When intermediate II of the aqueous-phase hydrolysis of Si–O in Si(OSiH₃)F₂–OSiH₃ (SiO₂ cluster) (1 further explicit water, in pure water, associative path; at this point: adduct) is calculated with ωB97M-V/SMD//B3LYP-D4, the Si-O Wiberg bond order (bond to the leaving group) is 0.36, the intrinsic atomic orbital charge on the central Si is 1.99 e and the intrinsic atomic orbital charge on the leaving O is -0.84 e.
When the first transition state in the aqueous cleavage of the Si-O bond of Si(OSiH3)3-OH (a cluster model of SiO2) by water (helped by acetic acid) (3 further explicit waters, etchant at 1 mol/L, associative path; at this point: Si-O forms) is calculated with ωB97M-V/SMD//B3LYP-D4, the Si-O Wiberg bond order (bond to the leaving group) is 0.69, the intrinsic atomic orbital charge on the central Si is 1.89 e, the intrinsic atomic orbital charge on the leaving O is -0.85 e and the Si-O Wiberg bond order (forming bond) is 0.23.